{"compound": "reaction Rh(EtCp)(cod)* → Rh(cod)* + (EtCp)* on Rh(211) precovered with 1.1 (EtCp) per nm²", "system": "1.78 nm² cell, cod: 1,5-cyclooctadiene", "method": "harmonic transition-state theory on r2SCAN+rVV10//rev-vdW-DF2", "remark": "the same calculation in rev-vdW-DF2 missed its lab check on clean surfaces' barriers; the slab's lower magnetic state isn't used; may be too fast, as any rise to the separated fragments isn't counted", "base-10 logarithm of the reaction probability per incident gas molecule at 300 °C, if not blocked by the layer": 0.0}
{"compound": "the reaction (CH3)3CNH2* → (CH3)3CNH* + H* on Mo(110) precovered with 5.3 I per nm²", "system": "1.12 nm² cell", "method": "harmonic transition-state theory on rev-vdW-DF2", "remark": "this method missed its lab check on clean surfaces' barriers; the layer rearranges into a higher form than its reference, and a lower one may exist; any barrier to entering the layer is left out; may be too fast, as any rise to the separated fragments isn't counted", "base-10 logarithm of the reaction probability per incident gas molecule at 300 °C, if not blocked by the layer": -6.1}